Calculated properties

At the PBEsol level, a sheet of NaGaSSe shows a mean density of states in a window of roughly ±0.2 eV centred on EF of 1.432 states/eV per atom.
According to PBEsol, VN [F-43m] has a mean density of states in a window of roughly ±0.2 eV centred on EF of 0.976 states/eV per atom, an average Fermi velocity of 2.442 10⁵ m/s and an E − E_rocksalt of 206.0 meV per atom.
According to PBE, TiTaC2 [P4/mmm] has a mean density of states in a window of roughly ±0.2 eV centred on EF of 0.292 states/eV per atom and an average Fermi velocity of 6.890 10⁵ m/s.
According to SCAN, RhCuAl [Fmmm] (remark: doubtful) has a mean density of states in a window of roughly ±0.2 eV centred on EF of 0.540 states/eV per atom.
At the r2SCAN level, SnCdS2 [P4/mmm] shows a mean density of states in a window of roughly ±0.2 eV centred on EF of 0.158 states/eV per atom and an average Fermi velocity of 6.915 10⁵ m/s.
According to PBEsol, Sn7C [P3m1] (remark: doubtful) has a mean density of states in a window of roughly ±0.2 eV centred on EF of 0.335 states/eV per atom.
At the MS2 level, Ta3SiC4 [P-43m] (+2.25% shear strain between [001] and [110]) shows a mean density of states in a window of roughly ±0.2 eV centred on EF of 0.518 states/eV per atom.
According to rVV10, YPbNI2 [P-6m2] (remark: doubtful) has a mean density of states in a window of roughly ±0.2 eV centred on EF of 0.247 states/eV per atom.